Formula, System, Functional, Remark, Result
bare TiN(100), "reaction [C2H5O]* + Ru(EtCp)2 → EtCp* + [C2H5O]Ru(EtCp) (Ru(EtCp)2 = bis(ethylcyclopentadienyl)ruthenium) at a full inhibitor layer of ethanol (bound by EtOH → C2H5O* + ½ H2; 6.7 per nm²), 1.78 nm² cell, gas at 10 Pa", transition-state theory on rev-vdW-DF2//r2SCAN+rVV10, "not checked against measurements; from a constrained structure, not a true saddle; with estimated vibrations", base-10 logarithm of the unimolecular rate constant from the adsorbed state in s⁻¹ at 250 °C -71.3
amorphous RuO2 film on Ru(0001) bearing 3.8 OH/nm² (model of the native oxide on Ru), "reaction O-H* + Ru(tmm)(CO)3 → O-Ru(CO)3(tmm·H)* (Ru(tmm)(CO)3 = tricarbonyl(trimethylenemethane)ruthenium) at a full inhibitor layer of (dimethylamino)trimethylsilane (bound by SiMe3(NMe2) + H* → SiC3H9* + C2H7N; 2.5 per nm²), 1.57 nm² supercell, gas pressure 10 Pa", transition-state theory on rev-vdW-DF2//r2SCAN+rVV10, "not checked against measurements; a surface atom is drawn up, over an unknown barrier; from a constrained structure, not a true saddle; its electronic state is in doubt; one patch of a glass that a learned potential made; the true top may be higher; with estimated vibrations", base-10 logarithm of the unimolecular rate constant from the adsorbed state in s⁻¹ at 250 °C -9.5
amorphous SiO2 with 4.1 OH per nm², "reaction [C11H19O2]* + Mo(CO)6 → [C11H19O2]Mo(CO)5* + CO at a full inhibitor layer of 2,2,6,6-tetramethyl-3,5-heptanedione (enol) (bound by Hthd + OH* → C11H19O2* + H2O; 1.4 per nm²), less one molecule per cell,, 1.45 nm² cell, gas at 10 Pa", transition-state theory on HSE06-D3(BJ)//r2SCAN+rVV10, "not checked against measurements; from a constrained structure, not a true saddle; one patch of a glass that a learned potential made; the slab has a lower form; with estimated vibrations", base-10 logarithm of the unimolecular rate constant from the adsorbed state in s⁻¹ at 250 °C -15.7
"amorphous WO3 slab with a surface OH density of 4.1 per nm², modeling the native oxide on tungsten", "reaction [C4H12NSi]H* + MoCl5 → [C4H12NSi]MoCl4* + HCl at a full inhibitor layer of bis(dimethylamino)dimethylsilane (bound by SiMe2(NMe2)2 + 2 H* → SiC4H13N* + C2H7N; 2.0 per nm²), less one molecule per cell,, 1.46 nm² supercell, gas pressure 10 Pa", transition-state theory on optB88-vdW//r2SCAN+rVV10, "not checked against measurements; from a constrained structure, not a true saddle; one patch of a glass that a learned potential made; with estimated vibrations", base-10 logarithm of the unimolecular rate constant from the adsorbed state in s⁻¹ at 400 °C -13.5
bare ruthenium(0001), "reaction Ru(tmm)(CO)3 → C7H5O3Ru* + H* (by C-H scission; Ru(tmm)(CO)3 = tricarbonyl(trimethylenemethane)ruthenium) at a full inhibitor layer of hexanethiol (bound by HexSH → C6H13S* + ½ H2; 5.7 per nm²), less one molecule per cell,, 1.57 nm² supercell, gas pressure 10 Pa", transition-state theory on optB88-vdW//r2SCAN+rVV10, not checked against measurements; with estimated vibrations, base-10 logarithm of the unimolecular rate constant from the adsorbed state in s⁻¹ at 250 °C -2.0
bare tungsten(110), "reaction toluidine → C7H8N* + H* (by N-H scission; toluidine = p-toluidine), 1.13 nm² supercell, gas pressure 10 Pa", transition-state theory on rev-vdW-DF2//r2SCAN+rVV10, this method missed its lab check on sticking probabilities; with estimated vibrations, base-10 logarithm of the unimolecular rate constant from the adsorbed state in s⁻¹ at 250 °C 5.5
bare Cu(111), "reaction Zr(NMe2)4 → Zr(NMe2)3* + NMe2* (Zr(NMe2)4 = tetrakis(dimethylamido)zirconium) at a full inhibitor layer of acetic acid (bound by AcOH → C2H3O2* + ½ H2; 6.7 per nm²), less one molecule per cell,, 1.48 nm² cell, gas at 10 Pa", transition-state theory on rev-vdW-DF2//r2SCAN+rVV10, "not checked against measurements; a higher saddle may lie on the way; the inhibitors move aside, over an unknown barrier; the top may be a constrained point on the way into the layer; with estimated vibrations", base-10 logarithm of the unimolecular rate constant from the adsorbed state in s⁻¹ at 250 °C 7.2
amorphous Al2O3 with 7.2×10¹⁴ OH/cm², "reaction O-H* + WF6 → O-WF5* + HF at a full inhibitor layer of aniline (bound by aniline + OH* → C6H6N* + H2O; 4.5 per nm²), less one molecule per cell,, 1.11 nm² supercell, gas pressure 10 Pa", transition-state theory on HSE06-D3(BJ)//r2SCAN+rVV10, "not checked against measurements; from a constrained structure, not a true saddle; one patch of a glass that a learned potential made; the slab has a lower form; the true top may be higher; with estimated vibrations", base-10 logarithm of the unimolecular rate constant from the adsorbed state in s⁻¹ at 400 °C -1.2
amorphous Ta2O5 with 4.7 OH per nm², "reaction O-H* + Ru(EtCp)(NC4H4) → O-Ru(NC4H4)* + EtCpH (Ru(EtCp)(NC4H4) = (ethylcyclopentadienyl)(pyrrolyl)ruthenium), 1.27 nm² cell, gas at 10 Pa", transition-state theory on rev-vdW-DF2//r2SCAN+rVV10, this method missed its lab check on sticking probabilities; one patch of a glass that a learned potential made; the slab has a lower form; with estimated vibrations, base-10 logarithm of the unimolecular rate constant from the adsorbed state in s⁻¹ at 250 °C -7.7
amorphous HfO2 with 6.7×10¹⁴ OH/cm², "reaction O-H* + HfCl4 → O-HfCl3* + HCl at a full inhibitor layer of butylamine (bound by BuNH2 + OH* → C4H10N* + H2O; 4.2 per nm²), 1.19 nm² supercell, gas pressure 10 Pa", transition-state theory on optB88-vdW//r2SCAN+rVV10, "not checked against measurements; from a constrained structure, not a true saddle; one patch of a glass that a learned potential made; the top may be a constrained point on the way into the layer; with estimated vibrations", base-10 logarithm of the unimolecular rate constant from the adsorbed state in s⁻¹ at 250 °C 8.9
amorphous Si3N4 surface with 4.3 NH2 nm⁻² and 4.3 NH nm⁻², "reaction N-H* + MoO2Cl2 → N-MoO2Cl* + HCl at a full inhibitor layer of 1,2-ethanedithiol (bound by ethanedithiol + NH2* → C2H5S2* + NH3; 3.4 per nm²), less one molecule per cell,, 1.16 nm² supercell, gas pressure 10 Pa", transition-state theory on optB88-vdW//r2SCAN+rVV10, not checked against measurements; an unconfirmed saddle; its edge-sharing tetrahedra may be unusually reactive; one patch of a glass that a learned potential made; the reference layer relaxed to a lower form; the slab has a lower form; with estimated vibrations, base-10 logarithm of the unimolecular rate constant from the adsorbed state in s⁻¹ at 400 °C 5.7
hydroxylated monoclinic ZrO2 (-111) surface with a bridging OH density of 4.5 nm⁻², "reaction MoCl5 → MoCl4* + Cl* at a full inhibitor layer of butanethiol (bound by BuSH + OH* → C4H9S* + H2O; 3.0 per nm²), less one molecule per cell,, 1.33 nm² supercell, gas pressure 10 Pa", transition-state theory on optB88-vdW//r2SCAN+rVV10, "not checked against measurements; from a constrained structure, not a true saddle; the true top may be higher; with estimated vibrations", base-10 logarithm of the unimolecular rate constant from the adsorbed state in s⁻¹ at 400 °C 4.5